Computed values

Formula & Space group & Case & Functional & Cell volume per atom [Å³/atom] \\
\hline
Pb$_2$Zn$_2$S$_3$Se & P3m1, no. 156 & - & BLYP & 30 \\
AlB$_2$P$_3$ & Cmcm, no. 63 & at 2 GPa & rev-vdW-DF2 & 16 \\